Computed values

At the GW (G0W0@PBEsol) level, Na3LiCl4 [P-43m] shows a computed VBM–CBM gap of 7.96 eV.
At the DFT (r2SCAN) level, cubic CsPbBr3 [Pm-3m] shows a computed VBM–CBM gap of 2.05 eV.
At the r2SCAN+D3(BJ) level, K2NaAsCl6 [Fm-3m] (at 1 GPa) shows a computed VBM–CBM gap of 3.37 eV.
According to GW (G0W0@PBE), SnSi5C6 [P31m] has a computed VBM–CBM gap of 3.20 eV.
According to PBEsol0, a two-dimensional crystal of BP has a computed VBM–CBM gap of 1.94 eV.
According to PBE+D3(BJ), rock salt KF (+1% [001] uniaxial strain) has a computed VBM–CBM gap of 6.13 eV. In experiments on unstrained KF (rocksalt, Fm-3m), the band gap is 10.7 eV.
According to hybrid DFT (HSE06), GeBiSb3Te7 [P3m1] (remark: doubtful: the step to a band edge, which was taken from another method's bands, may not hold here) has a computed VBM–CBM gap of 0.47 eV.
According to PBEsol+D3, indium aluminum nitride (InAl2N3) [P3m1] (-2% [1-100] uniaxial strain) has a computed VBM–CBM gap of 0.58 eV.